DFT results

[r²SCAN+rVV10] α-cristobalite SiO2(101) with single silanols (one OH per surface Si) at 4.9 per nm², reaction O-H* + Ni(acac)2 → O-Ni(acac)* + Hacac (first ligand exchange), 1.63 nm² cell (remark: not checked against measurements): E_ads of the unreacted molecule (negative = bound) = -1.39 eV, reaction energy with both reactants and products at infinite separation = 0.13 eV, energy of the adsorbed products relative to the separated reactants, before desorption = -0.67 eV, energy needed to release the adsorbed product into the gas phase = 0.80 eV
[ωB97M-V//r²SCAN+rVV10] Si(110), with one H on each top Si atom, reaction Si-H* + SiMe3(NMe2) → Si-SiMe3* + HNMe2 (ligand exchange on a hydrogen-ended surface), 1.25 nm² cell (remark: not checked against measurements): E_ads of the unreacted molecule (negative = bound) = -0.50 eV, reaction energy with both reactants and products at infinite separation = 0.37 eV, energy of the adsorbed products relative to the separated reactants, before desorption = 0.01 eV, energy needed to release the adsorbed product into the gas phase = 0.36 eV